Simulation summary

Within HSEsol, the (11-20) surface of Ga2Al3P5 [R3m] (7.7 Å film) is found to have an ionization energy of 6.09 eV.

The (100) surface plane of tetragonal TaZr$_{4}$C$_{4}$ [I4/m] (t$_{film}$ = 7.3 Å) was studied in HISS, where its calculated band gap equals 0.00 eV.

Within PBEsol, trigonal Mo$_{3}$WTaN$_{5}$ [P3m1] is found to have a density of states within about 0.4 eV of the Fermi level of 0.488 states/eV per atom.

Within r2SCAN, triclinic Al$_{28}$In$_{7}$As$_{12}$S$_{2}$Sb$_{21}$ [P1] (dopants on mutually distant sites) is found to have a shortest distance between the two S atoms of 8.346 Å.

S$_{\mathrm{Se}}$ (site 4 of 10) in triclinic Nb$_{3}$Se$_{5}$ [P1] (1 in every 30 substituted) was studied in r2SCAN, where its lattice constant a equals 6.083 Å, its lattice constant b equals 7.471 Å, its lattice constant c equals 8.243 Å, its mean distance from the doped site to its 4 nearest neighbours equals 2.542 Å and its change in volume per atom equals -0.508 %.

Within PBEsol, a neutral Ca vacancy (9-fold site) in Ca3Pt2Ge3 [P21/m] (32-atom cell, from the pure elements) is found to have a formation energy of 2.88 eV.

Within PBEsol, the (110) surface plane of orthorhombic B$_{2}$NP [Pmc2$_{1}$] (t$_{film}$ = 7.5 Å) is found to have an ionization energy of 5.19 eV.

The (100) surface plane of orthorhombic CoHfSi$_{3}$ [Cmmm] (t$_{film}$ = 7.6 Å) was studied in HSE06 (remark: doubtful: it includes the strain energy of another functional's geometry), where its surface energy equals 2.06 J/m².

Within r2SCAN, Ta substituting for Ti in Mg2TiIr5B2 [P4/mbm] (1 in 4) (remark: doubtful) is found to have a substitution energy of 0.65 eV.

cubic Sc$_{4}$TeSe$_{3}$ [Pm$\bar{3}$m] was studied in rMS-RPBEl (remark: doubtful: the cell and its end members may not have kept one structure), where its energy of mixing from ScSe and ScTe in the Fm-3m structure equals 47.29 meV/atom.

Within HLE17, the (10$\bar{1}$0) surface plane of trigonal Al$_{5}$Ga [P$\bar{3}$m1] (t$_{film}$ = 7.4 Å) is found to have a density of states within about 0.2 eV of the Fermi level of 0.431 states/eV per atom.

Within LDA, the (110) surface plane of orthorhombic Y$_{2}$CaSe$_{4}$ [Imma] (t$_{film}$ = 11.6 Å) is found to have an ionization energy of 5.49 eV.